Simulation summary

HSE06 hybrid DFT predicts that an O vacancy with added 2 H near the interface of nitrided SiO2 on the polar faces of 4H-SiC (0.9 Å into the amorphous SiO2 from interface 1, the Si face, (0001), of 4H-SiC against nitrided SiO2) (remark: one site in one model; one charge is only metastable; this method missed its lab check) has a transition level above valence band of 4H-SiC (+1/0) of -0.34 eV.
DFT-LDA predicts that Y- and Nb-codoped o-ZrO2 (Pca2₁), Y at 6.25% and Nb at 6.25% of the cation sublattice ((001) film, 0% biaxial strain, one Zr28Y2Nb2O64 SQS) (remark: not checked against measurements) has a mean static permittivity (at fixed strain) of 25.4, a static permittivity normal to the film (at fixed strain) of 26.5, a mean optical permittivity of 5.55, a static permittivity along the long axis a (at fixed strain) of 21.9, a static permittivity along b (at fixed strain) of 27.8 and a static permittivity along the polar axis c (at fixed strain) of 26.5.